Calculated properties

Zn on Ga's site next to a vacancy of As in CuAu-I ordered InGaAs2 in P-4m2 (In and Ga in alternate (001) planes (the real alloy is mostly random), charge 0, atom: In with 3 As at 2.69 to 2.75 Å and 1 In at 3.03 Å, 2.1 Å from the defect) was studied in r2SCAN ΔSCF (remark: such values missed their lab check, which had only other elements; one k-point can split like atoms by about 0.3 eV), where its In 3d core-level binding energy shift from the defect-free crystal equals -0.04 eV, its initial-state In 3d binding-energy shift with respect to the pristine crystal equals 0.07 eV and its screening contribution to the In 3d binding-energy shift with respect to the pristine crystal equals -0.11 eV.
An In atom (neighbours O at 2.08, 2.10, 2.21, 2.22, 2.30 and 2.33 Å; nearest metal Zn at 2.97 Å; 2.53 Å from the defect) at an O vacancy (charge +2; the missing O was bonded to 3 In and 1 Zn; nearest metals In at 2.0 Å, Zn at 2.4 Å, In at 2.5 Å, In at 2.6 Å and Zn at 3.2 Å) in amorphous In-Zn-O with In:Zn = 2:1 was studied in HSE06 ΔSCF on r2SCAN geometries (remark: not checked against measurements; a learned potential made the glass; without the cell's charged background, about 0.2 eV higher per unit of positive charge), where its XPS chemical shift ΔE_b of the In 3d level relative to its mean in the defect-free film equals 0.21 eV.
Within r2SCAN ΔSCF, an In atom (with a share of the trapped electrons; neighbours O at 2.12, 2.14, 2.16, 2.18 and 2.20 Å; nearest metal Ga at 3.04 Å; 2.37 Å from the defect) at an O vacancy (charge 0; the missing O was bonded to 3 In and 1 Ga; nearest metals In at 1.7 Å, In at 2.0 Å, In at 2.4 Å, Ga at 2.4 Å and Ga at 3.4 Å) in amorphous In-Ga-O with In:Ga = 1:1 (remark: not checked against measurements; a learned potential made the glass) is found to have a XPS chemical shift ΔE_b of the In 3d level relative to its mean in the defect-free film of -0.29 eV.
An In atom (with a share of the trapped electrons; neighbours O at 2.14, 2.19, 2.20 and 2.29 Å; nearest metal Ga at 2.58 Å; 1.57 Å from the defect) at an O vacancy (charge 0; the missing O was bonded to 1 In, 2 Ga and 1 Zn; nearest metals In at 1.6 Å, Ga at 1.6 Å, Ga at 2.7 Å, Zn at 3.1 Å and Ga at 3.2 Å) in amorphous In-Ga-Zn oxide (In:Ga:Zn = 3:2:1) was studied in r2SCAN ΔSCF (remark: not checked against measurements; a learned potential made the glass; the structure isn't a minimum in HSE06), where its XPS chemical shift ΔE_b of the In 3d level relative to its mean in the defect-free film equals -0.37 eV.